With HSE, we obtain for the point defect K_Na in trigonal sodium hafnium nitride NaHf₂N₃ in P3̄m1, No. 164 (site fraction 1/4) a calculated width of the largest electronic gap close to EF of 2.928 eV and a calculated occupied-unoccupied gap of 2.928 eV. With MACE-MPA-0+D3(BJ) (machine-learned potential), we obtain for the point defect Cr_Zn in hexagonal zinc telluride ZnTe in P6₄22, No. 181 (site fraction 1/12) a substitutional energy of 1.0 eV.